Simulation summary

According to WC, a (11-20) slab of BiSb (R3m) (6.7 Å thick film) has an ionisation energy of 4.53 eV. According to PBE, a (110) slab of TiHfO4 (I4_1md) (4.7 Å thick film) has an ionisation energy of 7.83 eV. When InP (phase not stated) is measured, the ionisation energy is 5.69 eV (photothreshold). According to PBEsol, a (10-10) slab of wurtzite InP (10.8 Å thick film) has an ionisation energy of 5.15 eV. At the PBE level, a (100)-oriented film of HfO2 (film thickness ~8 Å) shows an ionisation energy of 7.13 eV. According to r2SCAN, a (010) slab of AlGaO3 (Cc) (8.4 Å thick film) has an ionisation energy of 7.40 eV. According to r2SCAN, a (100) slab of WMgSr2O6 (I4/m) (11.0 Å thick film) has an ionisation energy of 5.58 eV. Measurements on ZnS (phase not stated) find an ionisation energy of 7.5 eV. According to LDA, a (10-10) slab of hexagonal ZnS (9.8 Å thick film) has an ionisation energy of 6.25 eV. According to PBE, a (11-20) slab of GaInPSb (R3m) (8.6 Å thick film) has an ionisation energy of 4.80 eV. As measured, SiO2 (amorphous) has an ionisation energy of 9.4 eV. At the PBEsol+D3(BJ) level, a (0001) slab of α-quartz SiO2 (10.9 Å thick film) shows an ionisation energy of 8.35 eV. In the lab, MoTe2 (P63/mmc) shows an ionisation energy of 4.9 eV ((0001) face, photoemission). At the r²SCAN+rVV10 level, a free-standing 2D crystal of 2H-MoTe2 (N = 2 layers) shows an ionisation energy of 5.05 eV. At the PBEsol level, a (11-20) slab of CdSiCS (P3m1) (10.0 Å thick film) shows an ionisation energy of 4.84 eV. As measured, SnO (P4/nmm) has an ionisation energy of 4.65 eV (film, p-type, measured in air, photoelectron spectroscopy in air). According to r²SCAN+rVV10, a free-standing 2D crystal of romarchite (SnO) (N = 3 layers) has an ionisation energy of 4.52 eV. Measurements on GaAs (phase not stated) find an ionisation energy of 5.47 eV (photothreshold). According to PBE+D3(BJ), a (10-10) slab of 2H-GaAs (10.4 Å thick film) has an ionisation energy of 4.73 eV. According to PBEsol, a (010) slab of AlGaIn2As3P (Cm) (6.2 Å thick film) has an ionisation energy of 5.14 eV. According to PBEsol, a (11-20) slab of NbSiC2 (P6_3mc) (6.4 Å thick film) has an ionisation energy of 4.18 eV. According to HSE06@PBE, a sheet of Bi2Te2Se (R-3m) (3 layers) has an ionisation energy of 5.13 eV.